{"formula": "MgZnTe2", "sg": "P3m1", "xc": "SCAN", "remark": "doubtful: it includes the strain energy of another functional's geometry", "heat of formation [eV/atom]": -0.7}
{"formula": "Cu2SeSO8", "sg": "Amm2", "xc": "PBE+U", "total magnetic moment per atom [Bohr magnetons per atom]": 0.2}